Computed values

At the DFT-r2SCAN level, Pd substituting for Pt in RuPtNi2 (P4/mmm) (1 in 8) shows a D(E) averaged from about 0.4 eV below to about 0.4 eV above EF of 1.155 states/eV per atom.

At the MS-B86bl level, TaCoTe5 (Cmcm) shows a D(E) averaged from about 0.4 eV below to about 0.4 eV above EF of 0.468 states/eV per atom.

According to MS-B86bl, a neutral In vacancy in CaZnIn (Pnma) (24-atom cell) has a D(E) averaged from about 0.4 eV below to about 0.4 eV above EF of 0.448 states/eV per atom.

At the DFT-PBEsol level, a neutral Ga monovacancy (site 1 of 3) in ordered BaMg0.5Zn1.5Ga2 (P-4m2, tetragonal) (supercell size: 30 atoms) shows a D(E) averaged from about 0.4 eV below to about 0.4 eV above EF of 0.526 states/eV per atom.

At the rVV10 level, Pt2ZrS3Se3 (P3m1, trigonal) shows a D(E) averaged from about 0.4 eV below to about 0.4 eV above EF of 0.131 states/eV per atom.

According to WC, Co2CuAgAl4 intermetallic (C222, orthorhombic) has a D(E) averaged from about 0.4 eV below to about 0.4 eV above EF of 0.177 states/eV per atom and a ΔH_mix relative to CoCuAl2 (Cmme) and CoAgAl2 (Cmme) of 10.95 meV/atom.

According to DFT-PBEsol, Ag2AlTe3 (silver aluminum telluride) (Cc, monoclinic) has a D(E) averaged from about 0.4 eV below to about 0.4 eV above EF of 0.466 states/eV per atom, a modulus of rigidity (Hill average) of 9.00 GPa, a VRH-averaged elastic modulus E of 25.50 GPa, a Poisson's ratio (Voigt–Reuss–Hill average) of 0.416, a longitudinal sound velocity vl (polycrystalline) of 3.284 km s⁻¹ and a shear sound speed (polycrystalline) of 1.247 km s⁻¹.

At the r2SCAN+D3(BJ)-ATM level, N on the O site in In2Y6CO (Fm-3m, cubic) (1 out of 4) shows a D(E) averaged from about 0.4 eV below to about 0.4 eV above EF of 0.371 states/eV per atom.

At the N12 level, F on the O site in CoPtO2 delafossite (1 out of 14) shows a D(E) averaged from about 0.4 eV below to about 0.4 eV above EF of 0.413 states/eV per atom.

At the DFT-HSE06 level, a neutral Y monovacancy (next to 4 Se and 2 Te) in ordered YTe0.5Se0.5 (P4mm, tetragonal) (supercell size: 32 atoms) shows a D(E) averaged from about 0.4 eV below to about 0.4 eV above EF of 0.413 states/eV per atom.

At the MGGAC level, P substituting for S (next to 2 Mo and 1 V) in V2TiMoS8 (Pmm2) (12.5% P) shows a D(E) averaged from about 0.4 eV below to about 0.4 eV above EF of 0.294 states/eV per atom, a spin polarisation in the vicinity of the Fermi level of 14.34 %, a cell spin magnetic moment of 1.953 μ_B and a largest on-site spin moment of 1.533 μ_B.

At the DFT-HSE06 level, Cu on the Ru site in SrRuIr2Ga4 intermetallic (R-3m, rhombohedral) (1 out of 4) shows a D(E) averaged from about 0.4 eV below to about 0.4 eV above EF of 0.260 states/eV per atom.

At the DFT-r2SCAN level, a neutral Al-on-Cu antisite in IrCu2Al3 (P4/mmm) (24-atom cell) shows a D(E) averaged from about 0.4 eV below to about 0.4 eV above EF of 0.288 states/eV per atom.

According to r2SCAN+SOC, a neutral Pd interstitial in Pd12Sn3Bi (P4/mmm) (32-atom cell) has a D(E) averaged from about 0.4 eV below to about 0.4 eV above EF of 0.304 states/eV per atom.

According to BEEF-vdW, O substituting for N (site 1 of 4) in HfZr7N8 (P-6m2) (4.17% O) has a D(E) averaged from about 0.4 eV below to about 0.4 eV above EF of 0.286 states/eV per atom.

At the TASK level, a neutral Al monovacancy (site 3 of 3) in Ba2MgGa3Al4 intermetallic (P-4m2, tetragonal) (supercell size: 30 atoms) shows a D(E) averaged from about 0.4 eV below to about 0.4 eV above EF of 0.294 states/eV per atom.

According to HSE12s, neutral N at an interstitial site in BaAgGa6 intermetallic (P4/mmm, tetragonal) (supercell size: 32 atoms) (remark: doubtful: the average over energy may be far from the value at the Fermi level itself, and can even change the other way) has a D(E) averaged from about 0.4 eV below to about 0.4 eV above EF of 0.227 states/eV per atom.

At the DFT-PBEsol level, Lu on the Sc site in LaSc2Zn intermetallic (P4/mmm, tetragonal) (1 out of 16) shows a D(E) averaged from about 0.4 eV below to about 0.4 eV above EF of 1.194 states/eV per atom.

At the DFT-HSE06 level, Pb on the Si site (5-fold site) in Mg5Si3 (magnesium silicide) (I4/mcm, tetragonal) (4.17% Pb substitution) shows a D(E) averaged from about 0.4 eV below to about 0.4 eV above EF of 0.262 states/eV per atom.

At the HSE12s level, Al on the Zn site in B2 ZnYb (Pm-3m, cubic) (1 out of 16) (remark: doubtful) shows a D(E) averaged from about 0.4 eV below to about 0.4 eV above EF of 0.505 states/eV per atom.

According to vdW-DF-C09, a neutral Ga self-interstitial in Zr4AuGa intermetallic (P4/mcc, tetragonal) (supercell size: 24 atoms) has a D(E) averaged from about 0.4 eV below to about 0.4 eV above EF of 1.030 states/eV per atom.

According to DFT-HSE06, Fe on the Al site (next to 4 Rh and 4 Ru) in Ru2Rh3CoAl6 intermetallic (Fmmm, orthorhombic) (1 out of 12) has a D(E) averaged from about 0.4 eV below to about 0.4 eV above EF of 0.229 states/eV per atom, a spin polarisation in the vicinity of the Fermi level of -6.86 %, a cell spin magnetic moment of 5.808 μ_B and a largest on-site spin moment of 3.630 μ_B.

At the r2SCAN+rVV10 level, neutral H at an interstitial site in CaNi8 intermetallic (I4/mmm, tetragonal) (supercell size: 27 atoms) shows a D(E) averaged from about 0.4 eV below to about 0.4 eV above EF of 1.040 states/eV per atom, a spin polarisation in the vicinity of the Fermi level of -72.40 %, a cell spin magnetic moment of 13.92 μ_B and a largest on-site spin moment of 0.709 μ_B.

According to DFT-r2SCAN, W on the Sb site (site 1 of 2) in Bi2Y6Sb3Te (P-1, triclinic) (1 out of 9) has a D(E) averaged from about 0.4 eV below to about 0.4 eV above EF of 0.258 states/eV per atom.

According to DFT-r2SCAN, LaAu6 intermetallic (C2/c, monoclinic) has a D(E) averaged from about 0.4 eV below to about 0.4 eV above EF of 0.368 states/eV per atom.

At the DFT (LDA) level, rock-salt GaTe (Fm-3m) (remark: doubtful) shows a D(E) averaged from about 0.4 eV below to about 0.4 eV above EF of 0.442 states/eV per atom.

At the DFT (LDA) level, Ru5Co7 intermetallic (P-6m2, hexagonal) (remark: doubtful) shows a D(E) averaged from about 0.4 eV below to about 0.4 eV above EF of 1.175 states/eV per atom, a spin polarisation in the vicinity of the Fermi level of -14.40 % and a largest on-site spin moment of 1.586 μ_B.

At the r2SCAN+rVV10 level, a neutral Li interstitial in LaNiO3 (Imma) (40-atom cell) shows a D(E) averaged from about 0.4 eV below to about 0.4 eV above EF of 0.116 states/eV per atom, a spin polarisation in the vicinity of the Fermi level of 94.78 %, a cell spin magnetic moment of 9 μ_B and a largest on-site spin moment of 1.156 μ_B.

According to r2SCAN+rVV10, Ni on the Nb site in NbAu2 intermetallic (P6/mmm, hexagonal) (1 out of 9) has a D(E) averaged from about 0.4 eV below to about 0.4 eV above EF of 0.446 states/eV per atom.

According to DFT-PBEsol, Ta substituting for Ni in Ni3C (R-3c) (4.17% Ta) has a D(E) averaged from about 0.4 eV below to about 0.4 eV above EF of 0.599 states/eV per atom.

According to DFT-HSE06, As on the Ge site (site 1 of 4) in ordered Zr2.5Ti2.5Ge3 (Amm2, orthorhombic) (1 out of 12) has a D(E) averaged from about 0.4 eV below to about 0.4 eV above EF of 0.419 states/eV per atom.

At the DFT-HSE06 level, NaBaNb2O6 (sodium barium niobium oxide) (Cmmm, orthorhombic) shows a D(E) averaged from about 0.4 eV below to about 0.4 eV above EF of 0.161 states/eV per atom.